Task: estimate the r2SCAN+rVV10 result for C₁₆H₁₄CdO₇ (P1̄).
Answer: energy above hull 185 meV/atom, cohesive energy 5.08 eV/atom and density 2.11 g/cm³

Q: What does r2SCAN give for BiAu₅Mn (P4/mmm)?
A: The mean Bader charge (Mn) is 1.10 e, the mean Bader charge (Au) is -0.34 e and the mean Bader charge (Bi) is 0.62 e.